We ran r²SCAN+rVV10 on acetone adsorbed on Si(100)-(2×1), with one H on each dimer atom (adsorbed without dissociation, 0.85/nm²) (remark: at best metastable, as a reacted form is lower in r2SCAN+rVV10) and found that its shortest nonbonded distance from adsorbate O to surface Si is 3.18 Å.